First-principles data

With DFT-r2SCAN, we obtain for Hf₃ZrO₈ in P-4m2, no. 115 (biaxially strained by +2% in the (100) plane, cell otherwise fixed) (remark: doubtful) a direction-averaged hole mass m_h (harmonic mean) of 1.317 mₑ and an E_strained − E_unstrained of 10.17 meV atom⁻¹. Calculations on Nb₂MoCN₂ in P3m1, no. 156 with DFT-PBE yield an E_form of -0.82 eV/atom. Calculations on ZrAl3-type Pd₃In with DFT-PBEsol (remark: doubtful) yield a density of states N(E) averaged over approximately E_F ± 0.2 eV of 0.369 states/eV per atom. Calculations on Ta₃W₂N₅ in Amm2, no. 38 with DFT-PBEsol yield an atomic volume of 10.4 Å³/atom. Calculations on HfZrVN₃ in Imm2, no. 44 (+2% (001) biaxial strain) with DFT-PBEsol yield a density of states N(E) averaged over approximately E_F ± 0.2 eV of 0.466 states/eV per atom, a spin polarization P close to the Fermi level of 23.08 %, a largest single-site spin moment (m_max) of 1.280 μ_B, an E_strained − E_unstrained of 12.46 meV atom⁻¹ and an average in-plane stress (tensile positive) of 9.298 GPa. Calculations on AlB₅N₆ in P-62m, no. 189 (+3% uniaxial deformation along [1-100]) with DFT (LDA) yield an E_strained − E_unstrained of 16.85 meV atom⁻¹ and a tension-positive uniaxial stress of 19.18 GPa. With PET-OMAD-S (machine-learned potential), we obtain for Ta₃Al₅ in Pmmm, no. 47 (remark: without LO-TO splitting) a highest Γ-point phonon frequency of 357 1/cm. Calculations on SI₂ in P4₂/mnm, no. 136 (at the lattice parameters of SeI₂) with rev-vdW-DF2 yield a CBM effective mass of 0.33 mₑ. Calculations on Na4AuVO5 in Cmcm with DFT-r2SCAN yield a net spin moment of 0.18 μB/atom. Calculations on GaAlAsSb in R3m (+2.4% biaxial strain in the (0001) plane) with DFT-PBEsol (remark: doubtful: the k-mesh, or the interpolation on it, may be too coarse; without LO-TO splitting) yield a highest Γ-point phonon frequency of 341 1/cm. Calculations on MgZnO2 in P-4m2 (+0.75% biaxial strain in the (001) plane) with DFT-PBE (remark: without LO-TO splitting) yield a highest Γ-point phonon frequency of 515 1/cm. Calculations on LiSbCr4O8 in Imm2 with DFT-PBEsol yield an E_form of -1.86 eV/atom. With DFT-PBEsol, we obtain for AuCu₃Ge₄ in P2/m, no. 10 (-3% uniaxial deformation along [100]) a density of states N(E) averaged over approximately E_F ± 0.2 eV of 0.334 states/eV per atom, an E_strained − E_unstrained of 8.146 meV atom⁻¹ and a tension-positive uniaxial stress of -5.648 GPa. With DFT-PBE, we obtain for polarite (BiPd) a distance from Bi to its farthest first-shell neighbor of 3.323 Å. With revPBE, we obtain for chalcopyrite ZnSnAs₂ (under an applied pressure of 6 GPa) (remark: without LO-TO splitting) a highest Γ-point phonon frequency of 271 1/cm. Calculations on InAlP₂ in P3m1, no. 156 with HSE03 yield a calculated direct gap E_g,dir of 2.114 eV. Experimentally, Al0.5In0.5P (alloy, F-43m) has a smallest direct gap of 2.61 eV (film, 6e+17 carriers per cm³, p-type cladding layer in laser structure, photoreflectance).